Computed values

| formula | symmetry | method | remark | energy of formation [eV per atom] |
|---|---|---|---|---|
| Ba2 Cd1 Cu1 | R3m, no. 160 | HSE06 | - | -0.15 |
| Bi1 In1 Sn1 | F-43m, no. 216 | PET-OMat-S (machine-learned potential) | - | 0.09 |
| Y3Si2 | P4/mbm | BEEF-vdW | - | -0.72 |
| As4SOSe4 | Cm | r2SCAN+D3(BJ) | - | -0.24 |
| Ir1 Li1 S2 | P-3m1, no. 164 | PET-OMAD-S (machine-learned potential) | - | -0.81 |
| As4 Ge4 Nb1 Ta1 Ti2 | I4mm, no. 107 | PET-MAD-S 1.6 (machine-learned potential) | - | -0.53 |
| Ni1 Si1 Ti2 | P4/mmm, no. 123 | PBEsol | - | -0.58 |
| CoPtAl5 | Cm | HSE06 | doubtful: it includes the strain energy of another functional's geometry | -0.34 |